DFT results

Calculations on K2H2Se [C2/c] (on the lattice of K2H2Te) with HSE06 yield a calculated band gap E$_g$ of 3.75 eV. Calculations on Ir8PdPt [P4/m] with MS-PBEl yield an average DOS within approximately ±0.4 eV of the Fermi level of 1.015 states/eV per atom and an energy relative to the composition-weighted average of Ir$_4$Pt and Ir$_4$Pd in their I4/m forms of -0.648 meV per atom. With r²SCAN, we obtain for β′-molybdic oxide a shortest bond length from Mo to its first coordination sphere of 1.720 Å and a distance from Mo to its farthest first-shell neighbor of 2.283 Å. With optB88-vdW, we obtain for black phosphorus (P) (strained +1.5% in shear between [100] and [001]) an average DOS within approximately ±0.2 eV of the Fermi level of 0.019 states/eV per atom, an elastic strain energy of 0.808 meV per atom and a τ$_{shear}$ of 0.863 GPa. Calculations on cubic RuAu$_3$ [Pm$\bar{3}$m] with PBEsol (remark: without LO-TO splitting) yield an ω$_{max}$(Γ) of 174 cm-1. With MACE-MPA-0 (machine-learned potential), we obtain for ZrAuCu [P-6m2] a bulk elastic modulus of 135 GPa. With MACE-MPA-0 (machine-learned potential), we obtain for rhombohedral ordered Ga$_{0.75}$Al$_{0.25}$As$_{0.5}$Sb$_{0.5}$ [R3m] (-2% axial strain in the [1$\bar{1}$00] direction) a lowest q = 0 optical phonon frequency ν$_{opt}$ (minus sign if imaginary) of 40.03 cm-1. Calculations on tetragonal Ta$_3$Mo$_2$ [I4/mmm] with HSEsol yield a calculated band gap E$_g$ of 0.00 eV. Calculations on hexagonal WAs$_2$ (tungsten diarsenide) [P6$_4$22] with PET-OMat-S (machine-learned potential) yield a heat of formation of 0.40 eV atom⁻¹. With r²SCAN, we obtain for monoclinic TiMnAu$_4$ [C2/m] a ⟨d⟩ from the Ti site to its 10 NNs of 2.808 Å. With SOGGA, we obtain for tetragonal Au$_5$Li [P4/mmm] a heat of formation of -0.15 eV atom⁻¹. With r²SCAN, we obtain for monoclinic ZrNbCN [P2$_1$/m] a ρ(300 K) of 28.3 micro-ohm cm.